DFT results

crystal & space group & system & functional & E$_{surf}$ [J/m²] \\
\hline
Tl$_{4}$As$_{2}$S$_{5}$(100) & Cm & - & r2SCAN+rVV10 & 0.26 \\
LiTa$_{3}$O$_{8}$(010) & C2/c & - & r²SCAN & 1.21 \\
Mg$_{3}$HgTe$_{4}$(110) & P-43m & - & r²SCAN & 0.32 \\
ReOs3 & Pm-3m & (221) surface & r²SCAN & 3.21 \\
CdSiSb2 & I-42d & (102) surface & r2SCAN+rVV10 & 0.63 \\
YMoB4 & Pbam & (211) surface & r2SCAN+rVV10 & 2.75 \\
MgPdAu4 & C2/m & (13-1) surface & r²SCAN & 0.99 \\
pyrochlore In$_{2}$Ge$_{2}$O$_{7}$(110) & - & - & r²SCAN & 1.31 \\